DFT results

When Ge substituting for Ga in In3GaTe4 in I-42m (1 in 4) is calculated with GGA-PBEsol, the ΔE_sub is 0.81 eV.
We ran GGA-PBEsol on the (11-20) surface of Ga2AlP2Sb in P3m1 (4.1 Å film) and found that its conduction band minimum below the vacuum level is 3.75 eV.
When orthorhombic Mo₂Si₈TaTi in C222, #21 is calculated with GGA-PBEsol, the density of states within about 0.4 eV of the Fermi energy is 0.395 states/eV per atom.
When the (11-20) facet of trigonal Cd₂MgSeTe₂ in P3m1, #156 (6.7-Å-thick slab) is calculated with LDA (remark: doubtful: it includes the strain energy of another functional's geometry), the surface formation energy is 0.41 J/m².
When neutral antisite Si on the Ge sublattice (Si_Ge) in monoclinic GeSi₃W₂ in P2/m, #10 (24-site supercell, all Δμ = 0 relative to the elemental phases) is calculated with r²SCAN, the E_form is -0.70 eV.
We ran GGA-PBEsol on a neutral Sr vacancy defect (Vac_Sr) in cubic STO in Pm-3m, #221 (simulation box of 35 atoms) and found that its maximum spin magnetic moment on a single atom is 0.102 Bohr magnetons.
We ran PBE0@PBE on the (100) facet of tetragonal H₄K₂Pt in I4/mmm, #139 (5.7-Å-thick slab) and found that its conduction band minimum below the vacuum level is 1.14 eV.
When the (11-20) facet of rhombohedral Cd₃Hg₂S₃Se₂ in R3m, #160 (4.3-Å-thick slab) is calculated with r²SCAN+D3(BJ)-ATM (remark: doubtful: it includes the strain energy of another functional's geometry), the surface formation energy is 0.36 J/m².
When rhombohedral Ge₅Sn₃ in R3, #146 is calculated with LDA, the density of states within about 0.4 eV of the Fermi energy is 0.335 states/eV per atom.
We ran GFN1-xTB (tight binding) on a neutral Nb-on-W antisite in NbWS2Se2 in P3m1 (24-atom cell) and found that its density of states within about 0.4 eV of the Fermi energy is 0.726 states/eV per atom.
When the (001) surface of rock-salt PbS in Fm-3m (11.7 Å film) is calculated with GGA-PBEsol, the E_vac − E_VBM is 4.42 eV. Experiment gives PbS (Fm-3m) an ionisation energy of 5 eV (photoemission threshold).
When the (0001) facet of hexagonal tantalum disilicide (8.7-Å-thick slab) is calculated with PW91, the electron work function is 4.04 eV. Experimentally, TaSi2 (P6222) has a work function of 4.71 eV (298 K).